Calculated properties

r²SCAN run on W at the Σ3 (112)[1-10] symmetric tilt grain boundary in fcc Cu, substituting for Cu, 3.19 solute atoms per nm² finished: d_min(W-Cu) = 2.53 Å, W solute Bader net charge = 0.56 e, change in grain boundary normal expansion with respect to the clean boundary = 0.09 Å